Within GGA-PBEsol, Hg2Cs2Br2ICl3 (space group Pm) (remark: doubtful: the cell and its end members may not have kept one structure) is found to have an energy of mixing ΔE_mix (reference states: CsHgBrI2 and CsHgBrCl2, both in space group P21/m) of -0.270 meV per atom.
the (100) GaAs surface (space group P4_2/mnm) (film 10.4 angstroms in thickness) was studied in SCAN+rVV10, where its CBM depth below vacuum equals 4.14 eV. Experiment gives GaAs (F-43m) an electron affinity of 4 eV (single crystal, (100) face, photoemission yield spectroscopy).
The point defect Si_Ga in Ga3In5As8 (space group P3m1) (sublattice concentration 1/6) was studied in HSE, where its calculated highest occupied to lowest unoccupied eigenvalue gap equals 0.000 eV.
Within GGA-PBEsol, Zr substituting for Cd in zinc-blende CdS (space group F-43m) (1 in 16) (remark: doubtful: the moment doesn't fit the electron count, so bands are partly filled on this k-mesh) is found to have a total spin magnetic moment of the cell of 1.037 μ_B and a largest local spin magnetic moment μ_spin of 0.485 μ_B.
Within HSE, SnSrS2 (space group Cm) is found to have an E_f of -1.35 eV atom⁻¹.
Within r²SCAN+rVV10, Cu6YGe2 (space group P4/mmm) is found to have a density of electronic states g(E) within roughly 0.4 eV on either side of the Fermi level of 0.308 states/eV per atom.
Within HISS, WTa3C3 (space group R3m) is found to have a calculated electronic band gap of 0.00 eV.
Co2Ru4NbTa (space group P4/mmm) was studied in BEEF-vdW, where its density of electronic states g(E) within roughly 0.4 eV on either side of the Fermi level equals 1.089 states/eV per atom.
Within HSE, InSiO3 (space group P-31m) is found to have a cell parameter a of 5.203 Å, a lattice parameter c of 5.762 Å, a calculated density of 4.694 g cm⁻³, a mean NN distance of 1.762 Å and an average distance from Si to its 3 nearest neighbors of 1.660 Å.
A sheet of V3WSe8 (space group Cm) (1-layer slab) was studied in HSE06+D3(BJ), where its magnetic moment equals 0.25 Bohr magnetons per atom.
The point defect Pt_Ru in Ga2Ru2YB (space group P4/mmm) (sublattice concentration 1/8) was studied in HISS, where its density of electronic states g(E) within roughly 0.4 eV on either side of the Fermi level equals 0.212 states/eV per atom.
Within r²SCAN, a neutral Ag-on-Pd antisite (next to 6 Ag, 4 Pd and 2 Sn) in Pd6Ag5Sn (space group P2/m) (24-atom cell) is found to have a density of electronic states g(E) within roughly 0.4 eV on either side of the Fermi level of 0.257 states/eV per atom.